First-principles data

Within r2SCAN+rVV10, ZrCuBi (space group P63/mmc) is found to have a net magnetic moment μ of 0.0 Bohr magnetons per atom.
BaThAsTe (space group R3m, rhombohedral) was studied in r2SCAN+rVV10, where its net magnetic moment μ equals 0.0 Bohr magnetons per atom.
YPtAl (space group P-62m, hexagonal) was studied in DFT-r2SCAN, where its net magnetic moment μ equals 0.0 Bohr magnetons per atom.
Within DFT-PBE, Pd5Ga3 (space group Cmmm, orthorhombic) is found to have a net magnetic moment μ of 0.0 Bohr magnetons per atom.
Within r2SCAN+rVV10, Li2ZnI4 (space group I-4) is found to have a net magnetic moment μ of 0.0 Bohr magnetons per atom.
LiCoF4 (space group Cmmm, orthorhombic) was studied in DFT-HSE06, where its net magnetic moment μ equals 0.0 Bohr magnetons per atom.
Within r2SCAN+rVV10, Rb3Mg2H7 (space group I4/mmm) is found to have a net magnetic moment μ of 0.0 Bohr magnetons per atom.
YRh2Zn3 (space group Pma2) was studied in DFT-r2SCAN, where its net magnetic moment μ equals 0.0 Bohr magnetons per atom.
Zr2AlB2 (space group P-6m2) was studied in DFT-r2SCAN, where its net magnetic moment μ equals 0.0 Bohr magnetons per atom.
MgPt2Si (space group P2_1, monoclinic) was studied in DFT-r2SCAN, where its net magnetic moment μ equals 0.0 Bohr magnetons per atom.
CaNiO2 (space group R-3m) was studied in r2SCAN+U, where its net magnetic moment μ equals 0.0 Bohr magnetons per atom.
Within DFT-r2SCAN, Ac2ZnO4 (space group P4/nmm, tetragonal) is found to have a net magnetic moment μ of 0.0 Bohr magnetons per atom.
Within r2SCAN+D3, orthorhombic SiS2 is found to have a net magnetic moment μ of 0.0 Bohr magnetons per atom.
Within DFT-r2SCAN, BaMg2Ga2N4 (space group P4/m, tetragonal) is found to have a net magnetic moment μ of 0.0 Bohr magnetons per atom.
Within DFT-r2SCAN, TiTeSe (space group P3m1) is found to have a net magnetic moment μ of 0.0 Bohr magnetons per atom.
BeAlB2 (space group Cmcm, orthorhombic) was studied in r2SCAN+rVV10, where its net magnetic moment μ equals 0.0 Bohr magnetons per atom.
Within DFT-r2SCAN, Tl2Sb (space group I4/mcm, tetragonal) is found to have a net magnetic moment μ of 0.0 Bohr magnetons per atom.
Within DFT-r2SCAN, La3CuSnO7 (space group P63) is found to have a net magnetic moment μ of 0.0 Bohr magnetons per atom.
Li3BaHg2 (space group P6/mmm, hexagonal) was studied in DFT-PBEsol, where its net magnetic moment μ equals 0.0 Bohr magnetons per atom.
Nb2N3 (space group R-3c, rhombohedral) was studied in DFT-r2SCAN, where its net magnetic moment μ equals 0.0 Bohr magnetons per atom.
Within r2SCAN+D4, Ga4P3HS (space group Pmn2_1, orthorhombic) is found to have a net magnetic moment μ of 0.0 Bohr magnetons per atom.
Within r2SCAN+rVV10, CaHgOCl2 (space group C2/m, monoclinic) is found to have a net magnetic moment μ of 0.0 Bohr magnetons per atom.
Within DFT-r2SCAN, Gd2S3-type Y2O3 is found to have a net magnetic moment μ of 0.0 Bohr magnetons per atom.
Cd2ScSbO6 (space group R3, rhombohedral) was studied in DFT-HSE06, where its net magnetic moment μ equals 0.0 Bohr magnetons per atom.
Within DFT-r2SCAN, BeS2 (space group Pa-3, cubic) is found to have a net magnetic moment μ of 0.0 Bohr magnetons per atom.
Within vdW-DF3-opt2, CdHSI (space group Pmn2_1, orthorhombic) is found to have a net magnetic moment μ of 0.0 Bohr magnetons per atom.
Within r2SCAN+rVV10, TaGe2 (space group I4/mcm) is found to have a net magnetic moment μ of 0.0 Bohr magnetons per atom.
Within DFT-r2SCAN, ScTcC2 (space group R-3m, rhombohedral) is found to have a net magnetic moment μ of 0.0 Bohr magnetons per atom.
Sr2FeRuO4 (space group I4/mmm, tetragonal) was studied in DFT-r2SCAN, where its net magnetic moment μ equals 0.0 Bohr magnetons per atom.
Within DFT-PBEsol, YRhP (space group P-6m2, hexagonal) is found to have a net magnetic moment μ of 0.0 Bohr magnetons per atom.
BaCaSiO4 (space group P3m1, trigonal) was studied in DFT-r2SCAN, where its net magnetic moment μ equals 0.0 Bohr magnetons per atom.
NaReO2F4 (space group P-42_1m, tetragonal) was studied in r2SCAN+rVV10, where its net magnetic moment μ equals 0.0 Bohr magnetons per atom.